Simulation summary

| Compound | Symmetry | System | Theory | Remark | E_form (E_F at midgap) [eV] |
|---|---|---|---|---|---|
| CaP₂SrZn | Cmc2₁ | Li_Ca defect, at the chemical potential limit most favorable to the defect | r²SCAN with HSE06 band edges | - | 0.81 |
| SSc₂Se₂ | C2/m | Fe_Sc defect, 4g site at (0, 0.34, 0), under growth conditions most favorable to the defect | r²SCAN with HSE06 band edges | - | 0.69 |
| Ag₂HgS₂SnTe₂ | C2 | Sr_Ag defect, at the chemical potential limit most favorable to the defect | r²SCAN+rVV10 with HSE06 band edges | - | 1.10 |
| MgTe (magnesium telluride) | F4̄3m | O_Te defect, at the chemical potential limit most favorable to the defect | r²SCAN+rVV10 with HSE06 band edges | - | 2.37 |
| Mg₃O₄Zn | Cmmm | Mg_Zn defect, at the chemical potential limit most favorable to the defect | r²SCAN with HSE06 band edges | Its formation energy is below zero at every Fermi level, so either the crystal takes up this defect in bulk, or a competing phase that would limit it isn't listed | -0.29 |
| N₄WZn₃ | Pmn2₁ | V_N defect, lattice site 2a (0 0.14 0.62), host decomposition products as atomic reservoirs | r²SCAN with HSE06 band edges | further charges may be stable | 2.20 |
| wurtzite cadmium telluride | - | Teᵢ defect, at the chemical potential limit most favorable to the defect | r²SCAN+rVV10 with HSE06 band edges | - | 1.63 |
| Ba₂O₁₆Zr₇ | R3̄ | V_Ba defect, at the chemical potential limit most favorable to the defect | r²SCAN with HSE06 band edges | - | 0.12 |